adsorbate-free Al(111), surface Al atom (bonded to 6 Al, and to N of the adsorbate; 0.3 Å above the adsorbate-free surface's top heavy atom) beside intact adsorbed NH3, at a coverage of 0.91/nm²
functional: r²SCAN+rVV10
Al–Al bond length: 2.84 Å
Al(surface)-N(adsorbate) bond distance: 2.09 Å